* monoclinic HfO2, Nb–Ba defect pair (NbHf–BaHf): r2SCAN metastable (0/-) defect level above the top of the valence band 0.72 eV
* m-ZrO2, Ti–Sr defect pair (TiZr–SrZr): HSE06 metastable (-/2-) defect level above the top of the valence band 1.22 eV, metastable (-/2-) defect level below the bottom of the conduction band 3.99 eV
* α-Al2O3 (R-3c), F–C defect pair (FO–CAl): HSE06 (remark: C_Al–F_O(-3) has rearranged away from the named sites; C_Al–F_O can rearrange into a lower defect) metastable (2-/3-) defect level above the top of the valence band 5.35 eV, metastable (2-/3-) defect level below the bottom of the conduction band 2.76 eV
* GaN, Li–Be defect pair (LiGa–BeGa): r2SCAN (remark: the host may rearrange around Be_Ga–Li_Ga(0)) metastable (0/-) defect level above the top of the valence band 0.23 eV
* HfZrO4 (Pc), Zr monovacancy (VZr), modeled as an ordered alloy: PBE0 (remark: v_Zr can rearrange into a lower defect) metastable (2-/3-) defect level above the top of the valence band 2.47 eV, metastable (3-/4-) defect level above the top of the valence band 2.17 eV
* α-quartz SiO2 (P3221), F–F defect pair (F_{i}–F_{O}): r2SCAN metastable (-/2-) defect level above the top of the valence band 5.16 eV
* 4H-SiC, H–Si defect pair (H_{i}–Si_{C}): HSE06 metastable (+/0) defect level above the top of the valence band 2.11 eV, metastable (+/0) defect level below the bottom of the conduction band 1.03 eV, metastable (0/-) defect level above the top of the valence band 1.59 eV, metastable (0/-) defect level below the bottom of the conduction band 1.55 eV